First-principles data

| Formula | Symmetry | System | Theory | Remark | Result |
|---|---|---|---|---|---|
| an isolated pair of neutral B and Ar atoms | - | lowest electronic state found, relative to the separate atoms | scalar-relativistic PBE0 | not checked against measurements | interaction energy (0.7 Å apart) 114.3 eV; interaction energy (0.8 Å apart) 73.33 eV; interaction energy (0.9 Å apart) 46.07 eV; interaction energy (1 Å apart) 28.84 eV; interaction energy (1.1 Å apart) 18.21 eV; interaction energy (1.2 Å apart) 11.71 eV |
| Ru(101̄5) with adsorbed CHNC(CH₃)NC | - | - | rev-vdW-DF2 | - | net Bader charge on the adsorbate -1.21 e; work function change on adsorption (one adsorbate per 1.35 nm²) -0.38 eV; highest harmonic wavenumber of the adsorbate 3048 cm-1 |
| Nb(110) slab with a single Ga-for-Nb substitution at 2.2 Å depth | - | - | rev-vdW-DF2 | this method missed its lab check on pure metals | substitution energy (Ga taken from gaseous GaH3 minus 3/2 H2, Nb returned to solid Nb) -1.84 eV; segregation energy (from the like site 4.6 Å deep, negative if this site is favored) 0.37 eV |
| cyclo[CH₂CH₂CH₂CH₂CHCH] adsorbate on the Si-terminated (110) surface of Mo₃Si | - | - | rev-vdW-DF2 | this method missed its lab check on binding energies | harmonic free energy of adsorption at 10 Pa (200 °C) 0.59 eV; harmonic free energy of adsorption at 10 Pa (300 °C) 0.83 eV; harmonic free energy of adsorption at 10 Pa (400 °C) 1.07 eV |
| near-interface O vacancy with 2 incorporated H atoms in an amorphous Al₂O₃/bixbyite In₂O₃(001) stack | - | 7.3 Å from interface 1, on the bixbyite In₂O₃ side | TASK | one site in one model; a metastable level in HSE06; the passivant doesn't stay bonded at the defect; the same calculation in HSE06 missed its lab check | transition level above valence band of bixbyite In2O3 (+3/+2) 0.85 eV |
| W(CO)₆ on clean anatase TiO₂(101) | - | intact molecule, surface coverage 0.86 nm^-2 | r²SCAN+rVV10 | - | deformation energy of the surface 0.03 eV; deformation energy of the adsorbate 0.06 eV; interaction energy of the deformed adsorbate and surface -0.97 eV; nonlocal dispersion term of the adsorption energy -0.47 eV |
| C2H6 adsorbed on Ir(211) | - | - | detailed balance with unit sticking on optB88-vdW//rev-vdW-DF2 | the same calculation in rev-vdW-DF2 missed its lab check on binding energies | log10 of the desorption rate constant in s⁻¹ (200 °C) 10.6; log10 of the desorption rate constant in s⁻¹ (300 °C) 11.2; log10 of the desorption rate constant in s⁻¹ (400 °C) 11.7 |
| pre-reaction complex of the gas-phase ligand exchange RhF₆ + Si₂H₆ → RhHF₅ + SiH₃SiH₂F | - | S = 3/2 | ωB97M-V//ωB97X-D3(BJ) | not checked against measurements | enthalpy at 298 K relative to the separated reactants -254.9 kJ/mol |
| dissociative ionization of gaseous MoOFCl into MoFCl + O⁺ + 2 e⁻ by electron impact | - | - | r²SCAN-D4//ωB97X-D3(BJ) | not checked against measurements | thermochemical threshold energy at 0 K 20.53 eV |
| aqueous ligand exchange [Cr(H₂O)₆]³⁺ + C₄H₄O₆²⁻ → [Cr(C₄H₄O₆)(H₂O)₄]⁺ + 2 H₂O | - | ligand, in any protonation state: L-tartrate | PBE0-D3(BJ)/SMD//B3LYP-D4 with no outer waters | the same calculation in ωB97M-V/SMD missed its lab check; the method's mean absolute error on like measurements is 8.8 log units | log10 of the binding constant at 25 °C 23.3 |
| monoclinic HfO₂ | P2₁/c | magnesium-for-hafnium substitution, spin-polarized, total moment 0 μB at charge state 0 and 1 μB at charge state -1 | DD-r²SCAN | one charge is never the lowest (negative U) | mass-weighted displacement ΔQ between the charge states (0/-1) 5.74 amu^½ Å; largest displacement of an atom between the charge states (0/-1) 0.83 Å |
| Al(dmap)I adsorbed on Al/Ni-terminated NiAl(110) | - | dmap: 1-dimethylamino-2-propoxide | rev-vdW-DF2 | - | Al-N bond length within the adsorbate 2.13 Å; longest C-N bond length within the adsorbate 1.50 Å; Al-I bond length within the adsorbate 2.64 Å |
| InGaZnO₄ in a low-density amorphous state at 5.24 g/cm³ | - | O atom (bonded to 2 Ga and 1 Zn at 1.82 to 1.98 Å), quenched structure 3, no defects | r²SCAN with semicore states | such values missed their lab check; a learned potential made the glass | quadrupole coupling C_Q of ¹⁷O 4.71 MHz |
| gas-phase reaction InCl2(OEt) → InCl2 + OEt | - | - | a collision-limit estimate on ωB97M-V//PBE0-D3(BJ) | not checked against measurements | log10 of an upper bound on the high-pressure rate constant in s⁻¹ (200 °C) -11.6; log10 of an upper bound on the high-pressure rate constant in s⁻¹ (300 °C) -6.1; log10 of an upper bound on the high-pressure rate constant in s⁻¹ (400 °C) -2.3 |
| amorphous oxide of In and Ga in the atomic ratio 3:1 | - | In atom (bonded to 6 O; 2.71 Å from the defect) at interstitial H (charge +1; as a hydroxyl; nearest metals In at 2.7 Å, In at 2.8 Å, In at 2.8 Å, Ga at 3.0 Å and In at 3.2 Å) | LAK on r²SCAN geometries | such values missed their lab check, which had only other elements; a learned potential made the glass; includes a lasting rearrangement of the glass | quadrupole coupling C_Q of ¹¹⁵In 174 MHz |
| the Σ39 (111) twist grain boundary in fcc Al | - | - | r2SCAN | this method missed its lab check | grain boundary energy 0.318 J/m²; excess volume per area 0.20 Å |
| Mo (110), bare | - | tricarbonyl(trimethylenemethane)ruthenium adsorbed on a full inhibitor layer of acetic acid (bound by AcOH → C2H3O* + O* + ½ H2; 3.9 per nm²), less one molecule per cell,, supercell area 1.54 nm², p_gas = 10 Pa | transition-state theory on r²SCAN+rVV10 | not checked against measurements; it binds more strongly between the inhibitors; rates may be too high at low temperature; with estimated vibrations | log10 of the equilibrium fractional coverage by the intact molecule, ignoring reactions (250 °C) -7.4 |
| the gas-phase reaction InCp + H2O → In(OH) + CpH | - | - | r²SCAN-D4//PBE0-D3(BJ) | not checked against measurements | reaction enthalpy at 298 K 70.0 kJ/mol |
| gas-phase dissociative electron attachment e⁻ + Zn(OH)(hfac) → Zn(hfac)⁻ + OH | - | hfac: hexafluoroacetylacetonato | B2GP-PLYP-D3(BJ)//ωB97X-D3(BJ) | not checked against measurements | thermochemical threshold energy at 0 K 1.72 eV |
| wurtzite GaN with Y on 8.33% of the cation sites | - | (0001) film at +1% biaxial strain, one quasi-random Ga44Y4N48 cell | r²SCAN+rVV10 | this method missed its lab check | optical permittivity perpendicular to c 5.66; optical permittivity along c 5.74 |
| hexagonal 2H-WSe₂ (P63/mmc) with Se sites 1.56% occupied by P (5.0×10²⁰ dopants/cm³) | - | neutral dopants periodically arranged in the layered bulk, cell fixed to the undoped r2SCAN+rVV10 one, spin-orbit interaction omitted | TASK on r²SCAN+rVV10 geometries | not checked against measurements | dopant scattering potential for holes (rms matrix element times cell volume, between states 0.95 Å⁻¹ apart and 0.27 eV from the band edge) 6 eV Å³ |
| the gas-phase reaction Zr(NiPr2)(OMe)3 → Zr(NHiPr)(OMe)3 + propene | - | - | ωB97M-V//PBE0-D3(BJ) | not checked against measurements | activation enthalpy at 298 K (one step) 271.6 kJ/mol; Gibbs energy of activation at 298 K and 1 bar (one step) 277 kJ/mol; Gibbs energy of activation at 500 K and 1 bar (one step) 279 kJ/mol; Gibbs energy of activation at 700 K and 1 bar (one step) 281 kJ/mol |
| amorphous Al₂O₃ film surface with an areal OH density of 7.2/nm² | - | reaction [C11H19O2]* + MoO2Cl2 → Cl* + [C11H19O2]MoO2Cl* at a full inhibitor layer of 2,2,6,6-tetramethyl-3,5-heptanedione (enol) (bound by Hthd + OH* → C11H19O2* + H2O; 1.8 per nm²), less one molecule per cell,, supercell area 1.11 nm², p_gas = 10 Pa | transition-state theory on optB88-vdW//r²SCAN+rVV10 | not checked against measurements; one patch of a glass that a learned potential made; the slab has a lower form; with estimated vibrations | log10 of the rate constant of the reaction from the adsorbed state in s⁻¹ (400 °C) 2.6 |
| gas-phase electron-impact dissociative ionization TeH(NCO) + e⁻ → NCO⁺ + TeH + 2e⁻ | - | - | B2GP-PLYP-D3(BJ)//ωB97X-D3(BJ) | not checked against measurements | thermochemical threshold energy at 0 K 14.21 eV |
| Tl-substituted SiGe (F-43m, 3.12% Tl occupancy on the Ge site, 7.3×10²⁰ cm⁻³) | - | chemically ordered alloy, ordered neutral dopants, lattice constants fixed at pristine r2SCAN values, dopant site symmetry -43m | r2SCAN | not checked against measurements | mean nearest-neighbor distance of Tl 2.528 Å; displacement of Tl from the lattice site 0.00 Å; mean nearest-neighbor distance of the replaced atom in the undoped host 2.402 Å |
| gas-phase reaction HfCp2Cl2 + SiF(OH)(OSiH3)2 → Hf(OSiF(OSiH3)2)CpCl2 + CpH | - | second reactant: a molecular model of a silanol beside a fluoride; surface modeled: silica | ωB97X-D3(BJ) | - | Hf-O distance (new bond in the first product) 1.95 Å; Hf-O Mayer bond order (new bond in the first product) 0.96; Hirshfeld charge on the Hf in the first product 0.64 e; H-C distance (new bond in the second product) 1.11 Å; H-C Mayer bond order (new bond in the second product) 0.92 |
| Ni_5 cluster on α-cristobalite SiO₂(101) with 4.9 single silanols per nm² | - | - | r²SCAN+rVV10 | this method missed its lab check; reactions weren't searched for, so a lower one may exist | energy of a form that breaks surface bonds, relative to the lowest intact form -0.15 eV |
| O-terminated TiN(111) (1 ML of O on the sites of the next N layer, with H on one third of the O atoms) | - | reacted Mo(NMe2)4 (turned into C8H27MoN4 (with H3 from the slab, on O)), θ = 1.08 nm⁻² | r²SCAN on r²SCAN+rVV10 geometries | an idealized termination; other products may be lower | work function with the adsorbate 2.34 eV |
| non-crystalline In–Ga–Zn oxide with [In]:[Ga]:[Zn] = 4:2:3 | - | O atom (bonded to 2 In and 1 Ga; 3.17 Å from the defect) at an O vacancy (charge +2; the missing O was bonded to 1 In, 1 Ga and 1 Zn; nearest metals Zn at 2.2 Å, In at 2.2 Å, Ga at 2.3 Å, Zn at 3.3 Å and In at 3.4 Å) | LAK on r²SCAN geometries | such values missed their lab check; a learned potential made the glass | quadrupole coupling C_Q of ¹⁷O 4.97 MHz |
| interstitial oxygen in amorphous indium gallium zinc oxide (In:Ga:Zn = 1:3:6) | - | site geometry at q = 0: peroxide, O(1)–Ga 1.92 Å, O(1)–Zn 2.23 Å, O(2)–Ga 1.92, 1.94 Å | HSE06 | a learned potential made the glass; not checked against measurements, and a related check on crystals missed; the RPA puts such levels lower in energy; one site in one model | transition level below conduction band (0/-2) 1.25 eV |
| wurtzite ZnO with Sr on 25% of the cation sites | - | stress-free, one quasi-random Zn36Sr12O48 cell, single domain | r²SCAN+rVV10 | this method missed its lab check; uncertain, as one strain is very soft | piezoelectric constant d33 23.9 pm/V; piezoelectric constant d31 -12.7 pm/V; piezoelectric constant d15 -25.3 pm/V |
| gaseous GaEt3 | - | name: triethylgallium (TEGa) | CCSD(T)//ωB97X-D3(BJ) | not checked against measurements | adiabatic ionization energy 8.06 eV |